Simulation summary

crystal & symmetry & case & theory & remark & result \\
\hline
nickel monogermanide & Pnma, #62 & MnP-type, b < a < c, uniaxial tension along [010], all other stress components relaxed & r2SCAN & - & ΔV/V0 at 11.2% tensile strain 3.3 %; ΔV/V0 at 11.9% tensile strain 3.4 %; ΔV/V0 at 12.2% tensile strain 3.8 %; ΔV/V0 at 12.5% tensile strain 5.7 % \\
ZrO2(-111) (monoclinic phase, bare surface) & - & reaction Zr(dmae)2* + Hdmae(g) → Zr(dmae)3* + H* (on O) (dmae = 2-dimethylaminoethoxide) at a top Zr atom (originally bonded to 6 O), cell area 1.33 nm² & ωB97M-V//r2SCAN+rVV10 & not checked against measurements; a state may be metastable; crowded by its periodic images & ΔE_rxn for the ligand-uptake step -1.44 eV \\
germanium & - & Ga–In defect pair (Ga_{Ge}–In_{Ge}), μ_tot(q = -1) = 1 μB, μ_tot(q = -2) = 0 μB & r2SCAN & a lower electronic state was found; the pair isn't bound at some charges; such values missed their lab check & ΔE_rel at q = -2, initial geometry q = -1 0.12 eV \\
zinc monoxide & - & Li–Li defect pair (Li_{Zn}–Li_{Zn}), charge -1, spin 1/2, about C1 symmetry, nucleus: O with 2 Zn at 1.98 to 1.99 Å and 1 Li at 2.04 Å, with the most spin & r2SCAN on HSE06 geometries & - & quadrupolar coupling constant χ of oxygen-17 -9.40 MHz; Voronoi spin population of the atom 0.620 electrons \\
wurtzite AlN with Zn on 12.5% of the cation sites and Ge on 12.5% of the cation sites & - & stress-free, one quasi-random Al36Zn6Ge6N48 cell, uniform polarization reversal through the layered hexagonal structure & r2SCAN & the same calculation in r2SCAN+rVV10 missed its lab check; real films switch at far lower fields & intrinsic coercive field from max. dE/dP along the path, forward switching 37.6 MV/cm; intrinsic coercive field for backward switching, from the steepest slope of the energy path 36.7 MV/cm \\
parallel bilayer of CdI2-type ZnBr2 on SnS2 with its upper layer shifted 5/12 of the cell's long diagonal from AbC CaB stacking & - & site labels read bottom to top with capitals for anions, layers strained to one common lattice, AbC AbC stacking at 1/3 & r2SCAN+rVV10 & not checked against measurements & ΔE relative to AbC AbC stacking 7.34 meV per unit cell; interlayer distance between facing atomic planes 3.264 angstrom; potential step ΔV (upper minus lower vacuum) 89.5 mV \\
a-In–Ga–Zn–O with cation ratio In:Ga:Zn = 2:3:1 & - & O atom (bonded to 1 In, 2 Ga and 1 Zn; 3.39 Å from the defect) at an O vacancy holding one H (charge +1; as H on metal; the missing O was bonded to 1 In, 1 Ga and 1 Zn; nearest metals In at 1.7 Å, Zn at 2.1 Å, Ga at 2.4 Å, In at 3.2 Å and In at 3.4 Å) & LAK on r2SCAN geometries & such values missed their lab check; a learned potential made the glass; includes a lasting rearrangement of the glass & C_Q(¹⁷O) 3.16 MHz \\
the reaction (EtCp)* + O* → cyclo[C(CH2CH2)CHCHCHCH]* + OH* on Ir(100) & - & - & RPBE//rev-vdW-DF2 & not checked against measurements & reaction energy for separately adsorbed reactants and products -0.17 eV \\
Nb self-diffusion along the Σ5 (310)[001] symmetric tilt grain boundary in bcc Nb & - & - & r2SCAN & this method missed its lab check; may depend on the cell's width & activation energy Q for diffusion parallel to [1-30], incl. any defect formation 1.36 eV; change in diffusion activation energy from bulk to boundary (direction of lowest activation energy) -3.07 eV \\
a-In–Ga–Zn–O with cation ratio In:Ga:Zn = 1:4:1 & - & O atom (bonded to 2 Ga and 2 Zn; 3.05 Å from the defect) at an O vacancy holding one H (charge +1; as H on metal; the missing O was bonded to 1 In, 2 Ga and 1 Zn; nearest metals Ga at 1.8 Å, In at 2.3 Å, Ga at 2.8 Å, Zn at 2.9 Å and Zn at 3.2 Å) & LAK on r2SCAN geometries & such values missed their lab check; a learned potential made the glass & C_Q(¹⁷O) 3.93 MHz \\
reaction Ni(Me-amd)2(g) + 7 CH3CH(CH3)OH(g) → Ni(s) + 7 CH3C(CH3)O(g) + 2 N2(g) + 8 CH4(g) & - & Me-amd: N,N'-dimethylacetamidinate & rev-vdW-DF2 & this method missed its lab check, putting depositions too far uphill & reaction energy (electronic) -1.93 eV; Gibbs reaction energy at 200 °C, all gases at 1 bar each -9.53 eV; Gibbs reaction energy at 300 °C, all gases at 1 bar each -10.89 eV; Gibbs reaction energy at 400 °C, all gases at 1 bar each -12.24 eV \\
amorphous Si2N2O with 1.7 NH2, 3.4 OH and 3.4 NH per nm², after adsorbing 3.4 HF per nm² & - & removal of one surface atom as H2O(g), cell area 1.18 nm² & r2SCAN+rVV10 & not checked against measurements; a rebuilt layer, which a real surface needn't reach; an upper bound; one patch of a glass that a learned potential made; the starting surface has a lower form & ΔE_removal at the most favorable site found, with any ligands drawn from the surface 1.30 eV \\
an O vacancy with added H near the interface of HfO2 on Ge(001) & - & 0.4 Å into the amorphous HfO2 from interface 1, the upper (001) face of Ge against HfO2 & TASK & one site in one model; shallow levels aren't counted; the passivant doesn't stay bonded at the defect; includes a wider rearrangement of the stack & energetically favored charge state with EF at the VBM of germanium 3 e; thermodynamically stable charge state for EF at the Ge CBM -1 e \\
AlH(CH3) adsorbed on Al-terminated RuAl(100) precovered with 1.9 chd per nm² & - & 1.61 nm² cell, chd: 1,3-cyclohexadiene & rev-vdW-DF2 & - & q_ads (Bader) 0.15 e; Δφ on adsorption 0.07 eV; highest adsorbate normal-mode frequency (harmonic approximation) 3002 cm⁻¹ \\
HfO2 & Pca21 & Sr on Hf's site next to Ta on Hf's site, charge 0, spin 1/2, about C1 symmetry, nucleus: Sr with 8 O at 2.31 to 3.05 Å, part of the defect, 2.32 Å from the atom with the most spin & r2SCAN on HSE06 geometries & this charge is never the stable one; the electron may be partly the host's own; the sign means little, as η is near 1 & ⁸⁷Sr QCC (eQV_zz/h) -41.1 MHz \\
t-phase Hf0.5Zr0.5O2 (P42/nmc) with 6.25% Er (cation-site basis) and 1.56% compensating O vacancies (O-site basis) & - & film constrained in plane to the (001) net of the polar phase, biaxially strained by -2%, own lowest-energy orientation, alloy modeled by one Hf15Zr15Er2O63 SQS & r2SCAN+rVV10 & - & mean interatomic distance from O to its bonded neighbors 2.150 angstrom \\